First-principles data

Q: What does DFT-PBEsol give for a (110) slab of Mg₃La₄Co₂ (No. 10) (d_slab = 13.2 Å)?
A: The E_surf is 1.0 J/m^2.

Q: What does PET-MAD-S 1.6 (machine-learned potential) give for a (001) slab of NbSeI (No. 216) (d_slab = 10.7 Å)?
A: The E_surf is 0.2 J/m^2.

Task: estimate the DFT-r2SCAN result for a (100) slab of La₂RuZn₄ (No. 129) (d_slab = 10.6 Å).
Answer: E_surf 1.1 J/m^2

Q: What does r2SCAN+rVV10 give for a (100) slab of Na₃CrO₄ (No. 121) (d_slab = 10.0 Å) (remark: doubtful: it includes the strain energy of another functional's geometry)?
A: The E_surf is 0.7 J/m^2.

Q: What does PBEsol+SOC give for the (001) surface of rock-salt CrN (Fm-3m) (6.1 Å film) (remark: not the ground state)?
A: The E_surf is 0.9 J/m^2.

Q: What does SOGGA give for a (100) slab of Ra₂MgF₆ (No. 139) (d_slab = 8.2 Å) (remark: doubtful: it includes the strain energy of another functional's geometry)?
A: The E_surf is 0.5 J/m^2.

Task: estimate the EAM (force field) result for a (11-20) slab of Ag₆Cu (No. 148) (d_slab = 7.5 Å).
Answer: E_surf 1.2 J/m^2

Task: estimate the DFT (LDA) result for a (110) slab of Ag₉Cu (No. 47) (d_slab = 6.9 Å) (remark: doubtful: it includes the strain energy of another functional's geometry).
Answer: E_surf 1.3 J/m^2

Q: What does DFT (LDA) give for the (10-10) surface of PtB (P-3m1) (15.9 Å film) (remark: doubtful: it includes the strain energy of another functional's geometry)?
A: The E_surf is 1.9 J/m^2.

Q: What does DFT (LDA) give for a (11-20) slab of KScS₂ (No. 166) (d_slab = 7.6 Å) (remark: doubtful: it includes the strain energy of another functional's geometry)?
A: The E_surf is 0.7 J/m^2.

Q: What does DFT-r2SCAN give for the (11-20) surface of Ti4InSnC2 (P-6m2) (6.2 Å film)?
A: The E_surf is 2.2 J/m^2.

Task: estimate the DFT-r2SCAN result for a (001) slab of Au₃Cu₂ (No. 12) (d_slab = 8.9 Å).
Answer: E_surf 1.2 J/m^2
In experiments on Cu0.4Au0.6 (alloy), the mean surface energy is 0.91 J/m² (1123 K).

Task: estimate the r2SCAN+SOC result for a (010) slab of Pd₅Au₂Zn₂ (No. 12) (d_slab = 7.9 Å) (remark: doubtful: it includes the strain energy of another functional's geometry).
Answer: E_surf 1.5 J/m^2

Task: estimate the r2SCAN+rVV10 result for a (100) slab of SrNi₄P₂ (No. 65) (d_slab = 9.7 Å) (remark: doubtful: it includes the strain energy of another functional's geometry).
Answer: E_surf 1.7 J/m^2

Task: estimate the DFT-PBEsol result for the (100) surface of LaIrAuGa2 (P4/nmm) (4.3 Å film).
Answer: E_surf 1.1 J/m^2

Q: What does MEAM (force field) give for the (311) surface of L12 Fe3Pt (Pm-3m) (4.4 Å film)?
A: The E_surf is 2.7 J/m^2.

Q: What does DFT-HSE06 give for the (010) surface of SrCaAg (C2/m) (8.7 Å film) (remark: doubtful: it includes the strain energy of another functional's geometry)?
A: The E_surf is 0.5 J/m^2.

Task: estimate the DFT-HSE06 result for a (11-20) slab of PbCdSnS₃ (No. 156) (d_slab = 4.0 Å).
Answer: E_surf 0.1 J/m^2

Q: What does DFT-r2SCAN give for the (010) surface of TiSi3C4 (Cm) (4.7 Å film)?
A: The E_surf is 2.5 J/m^2.

Task: estimate the DFT-r2SCAN result for a (110) slab of face-centered cubic Ru (d_slab = 8.0 Å).
Answer: E_surf 2.9 J/m^2

Q: What does CHGNet 0.3.0 (machine-learned potential) give for a (110) slab of Sr₂V₂O₇ (No. 12) (d_slab = 11.8 Å)?
A: The E_surf is 0.4 J/m^2.

Task: estimate the r2SCAN+D4 result for a (001) slab of Fr₅HF₄ (No. 87) (d_slab = 6.1 Å).
Answer: E_surf 0.2 J/m^2

Q: What does r2SCAN+SOC give for a (110) slab of PtZnIn (No. 216) (d_slab = 8.7 Å) (remark: doubtful: it includes the strain energy of another functional's geometry)?
A: The E_surf is 1.0 J/m^2.

Task: estimate the DFT-r2SCAN result for a (001) slab of LaPtGa₂ (No. 63) (d_slab = 8.6 Å).
Answer: E_surf 1.3 J/m^2

Q: What does DFT (LDA) give for a (100) slab of AlB₂P₂As (No. 5) (d_slab = 5.1 Å) (remark: doubtful: it includes the strain energy of another functional's geometry)?
A: The E_surf is 1.5 J/m^2.

Task: estimate the DFT (LDA) result for a (0001) slab of Au₂Sb (No. 194) (d_slab = 8.6 Å) (remark: doubtful: it includes the strain energy of another functional's geometry).
Answer: E_surf 1.6 J/m^2

Task: estimate the DFT-HSE06 result for a (110) slab of In₂GeSTe₂ (No. 107) (d_slab = 11.8 Å) (remark: doubtful: it includes the strain energy of another functional's geometry).
Answer: E_surf 0.0 J/m^2

Task: estimate the r2SCAN+SOC result for a (311) slab of Sc₃Ga (No. 221) (d_slab = 7.8 Å).
Answer: E_surf 1.4 J/m^2

Q: What does SG4 give for a (110) slab of ordered W₀.₁Mo₀.₉ (No. 123) (d_slab = 8.9 Å) (remark: doubtful: it includes the strain energy of another functional's geometry)?
A: The E_surf is 3.3 J/m^2.

Q: What does DFT-PBEsol give for the (001) surface of CaGeO3 perovskite (Pnma) (10.5 Å film)?
A: The E_surf is 1.2 J/m^2.

Task: estimate the HSE12 result for a (001) slab of Pb₂CdS₃ (No. 63) (d_slab = 11.7 Å) (remark: doubtful: it includes the strain energy of another functional's geometry).
Answer: E_surf 0.1 J/m^2

Task: estimate the DFT-PBEsol result for a (010) slab of La₄N₂SSe₂ (No. 12) (d_slab = 6.0 Å).
Answer: E_surf 1.2 J/m^2